Computed values

| crystal | system | theory | remark | result |
|---|---|---|---|---|
| clean (100) surface of TiN | inhibitor layer of pinacolborane (bound by HBpin → HBpin*), 0.6 molecules per nm² in a 1.78 nm² surface cell | transition-state theory on optB88-vdW//r2SCAN+rVV10 | r2SCAN+rVV10 missed its lab check on layers' densities and losses; its electronic state is in doubt | base-10 logarithm of the rate constant for desorption of the intact molecule in s⁻¹ at 150 °C 0.7; base-10 logarithm of the rate constant for desorption of the intact molecule in s⁻¹ at 250 °C 4.1; base-10 logarithm of the rate constant for desorption of the intact molecule in s⁻¹ at 350 °C 6.4; base-10 logarithm of the rate constant for desorption of the intact molecule in s⁻¹ at 450 °C 8.0 |
| amorphous SiO2 with 4.1 OH per nm² | bis(ethylcyclopentadienyl)ruthenium adsorbed on a full inhibitor layer of phenylphosphonic acid (bound by PhPO3H2 + OH* → PC6H6O3* + H2O; 3.4 per nm²), 1.45 nm² cell | transition-state theory on rev-vdW-DF2//r2SCAN+rVV10 | not checked against measurements; one patch of a glass that a learned potential made; the slab has a lower form; with estimated vibrations | base-10 logarithm of the rate constant for desorption of the intact molecule in s⁻¹ at 150 °C 12.3 |